Simulation summary

Crystal & Symmetry & Case & Method & Remark & Result \\
\hline
4H-SiC & P63mc & Al on Si's site next to Be on Si's site & r²SCAN & - & E$_{bind}$ (Al$_{\mathrm{Si}}^{-}$ + Be$_{\mathrm{Si}}^{0}$ -> (Al$_{\mathrm{Si}}$-Be$_{\mathrm{Si}}$)$^{-}$, positive if bound) 0.11 eV; E$_{bind}$ (Al$_{\mathrm{Si}}^{-}$ + Be$_{\mathrm{Si}}^{-}$ -> (Al$_{\mathrm{Si}}$-Be$_{\mathrm{Si}}$)$^{2-}$, positive if bound) -0.39 eV; E$_{bind}$ (Al$_{\mathrm{Si}}^{-}$ + Be$_{\mathrm{Si}}^{2-}$ -> (Al$_{\mathrm{Si}}$-Be$_{\mathrm{Si}}$)$^{3-}$, positive if bound) -0.94 eV \\
rutile O$_{2}$Sn & No. 136 & oxygen divacancy (V$_{\mathrm{O}}$–V$_{\mathrm{O}}$) & r²SCAN & v_O–v_O(+4) may not be converged & E$_{bind}$ (V$_{\mathrm{O}}^{2+}$ + V$_{\mathrm{O}}^{2+}$ -> (V$_{\mathrm{O}}$-V$_{\mathrm{O}}$)$^{4+}$, positive if bound) -0.91 eV \\
hexagonal GaN & - & carbon–boron defect pair (C$_{\mathrm{Ga}}$–B$_{\mathrm{Ga}}$) & r²SCAN & - & E$_{bind}$ (B$_{\mathrm{Ga}}^{0}$ + C$_{\mathrm{Ga}}^{2+}$ -> (B$_{\mathrm{Ga}}$-C$_{\mathrm{Ga}}$)$^{2+}$, positive if bound) 0.98 eV; E$_{bind}$ (B$_{\mathrm{Ga}}^{0}$ + C$_{\mathrm{Ga}}^{+}$ -> (B$_{\mathrm{Ga}}$-C$_{\mathrm{Ga}}$)$^{+}$, positive if bound) 0.62 eV \\
wurtzite AlN & No. 186 & yttrium–boron defect pair (Y$_{\mathrm{Al}}$–B$_{\mathrm{Al}}$) & r²SCAN & - & E$_{bind}$ (B$_{\mathrm{Al}}^{+}$ + Y$_{\mathrm{Al}}^{0}$ -> (B$_{\mathrm{Al}}$-Y$_{\mathrm{Al}}$)$^{+}$, positive if bound) 0.79 eV; E$_{bind}$ (B$_{\mathrm{Al}}^{0}$ + Y$_{\mathrm{Al}}^{0}$ -> (B$_{\mathrm{Al}}$-Y$_{\mathrm{Al}}$)$^{0}$, positive if bound) 0.45 eV \\
o-HfO$_{2}$ & No. 29 & zirconium–zirconium defect pair (Zr$_{\mathrm{Hf}}$–Zr$_{\mathrm{Hf}}$) & HSE & - & E$_{bind}$ (Zr$_{\mathrm{Hf}}^{0}$ + Zr$_{\mathrm{Hf}}^{0}$ -> (Zr$_{\mathrm{Hf}}$-Zr$_{\mathrm{Hf}}$)$^{0}$, positive if bound) 0.00 eV; E$_{bind}$ (Zr$_{\mathrm{Hf}}^{-}$ + Zr$_{\mathrm{Hf}}^{0}$ -> (Zr$_{\mathrm{Hf}}$-Zr$_{\mathrm{Hf}}$)$^{-}$, positive if bound) 0.14 eV \\
sinoite (N$_{2}$OSi$_{2}$) & - & silicon–nitrogen divacancy (V$_{\mathrm{Si}}$–V$_{\mathrm{N}}$) & HSE & v_N–v_Si can rearrange into a lower defect; v_N(+3) can rearrange into a lower defect; v_N can rearrange into a lower defect; a lower state of v_Si(+1) may be missing; v_Si can rearrange into a lower defect & E$_{bind}$ (Fermi energy at the valence band edge, positive if bound) 1.05 eV \\
rutile GeO2 & P42/mnm & F on O's site next to a vacancy of Ge & HSE & F_O–v_Ge can rearrange into a lower defect; v_Ge(-4) may not be converged; v_Ge can rearrange into a lower defect & E$_{bind}$ (F$_{\mathrm{O}}^{+}$ + V$_{\mathrm{Ge}}^{4-}$ -> (F$_{\mathrm{O}}$-V$_{\mathrm{Ge}}$)$^{3-}$, positive if bound) 2.70 eV \\
HfSiO4 & I41/amd & Al on Si's site next to B on Si's site & PBE0 & Al_Si–B_Si can rearrange into a lower defect & E$_{bind}$ (Al$_{\mathrm{Si}}^{-}$ + B$_{\mathrm{Si}}^{+}$ -> (Al$_{\mathrm{Si}}$-B$_{\mathrm{Si}}$)$^{0}$, positive if bound) 0.71 eV; E$_{bind}$ (Al$_{\mathrm{Si}}^{-}$ + B$_{\mathrm{Si}}^{0}$ -> (Al$_{\mathrm{Si}}$-B$_{\mathrm{Si}}$)$^{-}$, positive if bound) 0.03 eV; E$_{bind}$ (Al$_{\mathrm{Si}}^{-}$ + B$_{\mathrm{Si}}^{-}$ -> (Al$_{\mathrm{Si}}$-B$_{\mathrm{Si}}$)$^{2-}$, positive if bound) -0.26 eV \\